DFT results

## beta-silicon nitride, nitrogen vacancies, site: N 2c (3-fold axis), charge state: +1, 1E20 defects/cc, w/o free-carrier scattering, directional avg.
r²SCAN + T-matrix and Boltzmann transport results
remark: this method missed its lab check on dopants that give free carriers; the defect's scattering is probably a little low; this method makes the pure crystal's conductivity far too high; a lower structure may have been missed; this charge state may not be the stable one
added thermal resistivity at 300 K: 4.6 m K/kW